DFT results

Within r²SCAN+D3(BJ)-ATM, F at the C position in rhombohedral C1 N1 Zr3 in R3c, no. 161 (1 in every 6 substituted) is found to have a density of states N(E) averaged over approximately EF ± 0.4 eV of 0.530 states/eV per atom.
Bi substituting for Ta in TaWS2Se2 in P-6m2 (25% Bi) was studied in PBE+D3(BJ) (remark: doubtful: the average over energy may be far from the value at the Fermi level itself, and can even change the other way), where its density of states N(E) averaged over approximately EF ± 0.4 eV equals 0.311 states/eV per atom.
Within optB86b-vdW, a neutral vacancy on the Ag sublattice in cubic Ag1 Li3 in Fm-3m, no. 225 (periodic cell with 32 atoms) is found to have a density of states N(E) averaged over approximately EF ± 0.4 eV of 0.369 states/eV per atom.
Within DFT-PBEsol, Sr at the La position (next to 3 Au and 4 Pt) in orthorhombic Au1 La2 Pt1 in Amm2, no. 38 (with 8.33% strontium) is found to have a density of states N(E) averaged over approximately EF ± 0.4 eV of 0.759 states/eV per atom.